Calculated properties

[HSE06 on r2SCAN+rVV10 geometries] monolayer GaSe-type AlS on a polar α-In₂Se₃-type Ga₂S₃ monolayer, with 1×1 on 1×1 cells and the polar layer strained to fit, dipole of the polar layer oriented away from GaSe-type AlS, placed on its sixfold side (remark: not checked against measurements): valence band offset (GaSe-type AlS's edge minus the polar layer's) = 0.728 eV, valence band edge of GaSe-type AlS relative to the vacuum below the polar layer = -5.027 eV, conduction band offset (GaSe-type AlS's edge minus the polar layer's) = 0.823 eV, conduction band edge of GaSe-type AlS relative to the vacuum below the polar layer = -2.216 eV
[rev-vdW-DF2] 1L-SnSe₂ on polar 1L-In₂Te₃ (α-In₂Se₃ type), (2×2)/(√3×√3)R30° supercell, polar layer strained to match, polarization pointing toward SnSe₂ on its tetrahedral side (remark: not checked against measurements; rough, as the gap is nearly or fully closed): valence band offset (SnSe₂ VBM minus polar-layer VBM) = -0.721 eV, top of the SnSe₂ valence band referred to the vacuum level under the polar layer = -6.485 eV, E_CBM(SnSe₂) − E_vac(below the polar layer) = -5.852 eV
[r2SCAN+rVV10] single SnSe₂ sheet placed on a single polar sheet of CuBiP₂Se₆, √3×√3/1×1 supercell, twist angle 30°, polar layer strained to match, its polarization pointing toward SnSe₂, which is on its Cu side (remark: not checked against measurements): valence band offset (SnSe₂ VBM minus polar-layer VBM) = -0.483 eV, top of the SnSe₂ valence band referred to the vacuum level under the polar layer = -6.493 eV, E_CBM(SnSe₂) − E_vac(below the polar layer) = -5.351 eV
[HSE06 on r2SCAN+rVV10 geometries] monolayer GaSe-type AlSe on a polar monolayer of CuInP2Se6, √3×√3 on 1×1 cells, rotated by 30°, the polar layer strained to fit, the polar layer's dipole away from GaSe-type AlSe, which lies on its side without the Cu (remark: not checked against measurements): valence band offset (GaSe-type AlSe's edge minus the polar layer's) = 0.209 eV, valence band edge of GaSe-type AlSe relative to the vacuum below the polar layer = -5.927 eV, conduction band offset (GaSe-type AlSe's edge minus the polar layer's) = 0.883 eV, conduction band edge of GaSe-type AlSe relative to the vacuum below the polar layer = -3.266 eV
[rev-vdW-DF2] monolayer H-MoTe₂ on a polar CuGaP₂Se₆ monolayer, √3×√3 on 1×1 cells, rotated by 30°, the polar layer strained to fit, the polar layer's dipole towards H-MoTe2, which lies on its side with the Cu (remark: not checked against measurements; the polarity is only the starting one, as the polar layer doesn't keep both): valence band offset (H-MoTe2's edge minus the polar layer's) = -0.058 eV, valence band edge of H-MoTe2 relative to the vacuum below the polar layer = -5.060 eV, conduction band offset (H-MoTe2's edge minus the polar layer's) = 0.463 eV, conduction band edge of H-MoTe2 relative to the vacuum below the polar layer = -3.900 eV
[optB86b-vdW] single SnS₂ sheet placed on a single polar sheet of CuGaP₂Se₆, √3×√3/1×1 supercell, twist angle 30°, polar layer strained to match, its polarization pointing toward SnS₂, which is on its Cu side (remark: not checked against measurements): valence band offset (SnS₂ VBM minus polar-layer VBM) = -1.129 eV, top of the SnS₂ valence band referred to the vacuum level under the polar layer = -6.955 eV, CBM of SnS₂ relative to the CBM of the polar layer = -0.314 eV, E_CBM(SnS₂) − E_vac(below the polar layer) = -5.382 eV